{"compound": "IrSi", "space_group": "Pnma", "system": "Cd on the Ir site (Cd_Ir)", "method": "PBEsol on r²SCAN geometries", "remark": "not checked against measurements", "solution energy (against bulk Cd and bulk Ir) [eV]": 1.78}